First-principles data

* La$_{3}$Al$_{2}$RhO$_{9}$ (space group P$\bar{3}$m1): r2SCAN with spin–orbit coupling r2SCAN gap with the coupling 2.40 eV
* NaLiSiAs$_{2}$ (space group C2/m): r2SCAN with spin–orbit coupling r2SCAN gap with the coupling 0.28 eV
* K4Ti2(PO4)F9 (space group P21/c): r2SCAN with spin–orbit coupling r2SCAN gap with the coupling 3.63 eV
* IrSbS (space group P2$_{1}$/c): r2SCAN with spin–orbit coupling r2SCAN gap with the coupling 0.84 eV
* Cs$_{4}$HSeBr (space group I4mm): r2SCAN with spin–orbit coupling r2SCAN gap with the coupling 2.44 eV
* PdIn$_{6}$Ga$_{2}$O$_{8}$ (space group Fm$\bar{3}$m): r2SCAN with spin–orbit coupling r2SCAN gap with the coupling 1.27 eV
* Tl$_{4}$S$_{3}$ (space group P2$_{1}$/c): r2SCAN with spin–orbit coupling r2SCAN gap with the coupling 0.97 eV
* Na$_{6}$O(PO$_{4}$)Br (space group F$\bar{4}$3m): r2SCAN with spin–orbit coupling r2SCAN gap with the coupling 3.01 eV
* Ag2Bi2SeS3 (space group Imm2): r2SCAN with spin–orbit coupling r2SCAN gap with the coupling 0.00 eV
* CoGeTe3 (space group R-3): r2SCAN with spin–orbit coupling r2SCAN gap with the coupling 0.10 eV
* alpha-LiUO$_{2}$(AsO$_{4}$): r2SCAN with spin–orbit coupling r2SCAN gap with the coupling 2.39 eV
* Ca2MgWO6 (space group I4/m): r2SCAN with spin–orbit coupling r2SCAN gap with the coupling 3.64 eV